First-principles data

Q: What does PBE0 give for YPb2TaO6 [Amm2] (+1.5% strain applied along the [010] axis)?
A: The calculated min. direct gap is 4.820 eV.

Task: estimate the r²SCAN+rVV10 result for WMo3Se8 [Pmm2] (+0.75% biaxial strain in the (010) plane).
Answer: longest W–neighbour distance in the first coordination sphere 2.539 Å

Q: What does rev-vdW-DF2 give for CdZnO2 [Pmmm]?
A: The enthalpy of formation is -1.0 eV/atom.

Q: What does GFN1-xTB (tight binding) give for ordered Si0.25Ge0.75 [P-4m2] (+1.2% isotropic strain within the (001) plane)?
A: The lowest zone-centre optic mode frequency (negative when imaginary) is 70.82 cm-1.